Computed values

At the transition-state theory on HSE06-D3(BJ)//r²SCAN+rVV10 with a ωB97M-V cluster correction level, the etch step (*O)SiF3 + *Si-F → *O-*Si + SiF4(g) (SiF4 leaving, with a neighbour's F; once the site has reacted with 2 HF) on amorphous SiO2 with 4.1 F per nm² (at the Si that starts bonded to F at 1.56, F at 1.57, F at 1.57 and O at 1.60 Å, whose 1.60 Å bond breaks, 1.45 nm² cell) (remark: r2SCAN+rVV10 missed its lab check on barriers; one patch of a glass that a learned potential made; one site of one small amorphous model; the surface is metastable, as it has a lower form) shows a common logarithm of the barrier-crossing rate coefficient in s⁻¹ at 25 °C of -46.0, a common logarithm of the barrier-crossing rate coefficient in s⁻¹ at 250 °C of -21.4 and a common logarithm of the barrier-crossing rate coefficient in s⁻¹ at 600 °C of -8.4.